Computed values

[HSE06 hybrid DFT] Ca2O2Cl3 [C2/m, no. 12], -1% uniaxial deformation along [100]: density of states within about 0.2 eV of the Fermi level = 0.302 states/eV per atom
[DFT (PBEsol)] WC-type ZrS, -2% biaxial strain parallel to (10-10): density of states within about 0.2 eV of the Fermi level = 0.135 states/eV per atom, energy relative to the unstrained cell = 12.71 meV/atom, mean in-plane stress, positive in tension = -6.012 GPa
[WC] RuNb2Ti2 [R-3m, no. 166]: density of states within about 0.2 eV of the Fermi level = 1.229 states/eV per atom
[HSE06 hybrid DFT] V2Co3Al [P4/mmm]: density of states within about 0.2 eV of the Fermi level = 0.263 states/eV per atom, spin polarisation near the Fermi level = 37.85 %, shear modulus (Hill average) = 90.82 GPa, Young's modulus (Hill average) = 229.8 GPa, elastic constant C11 = 282.0 GPa, elastic constant C12 = 119.0 GPa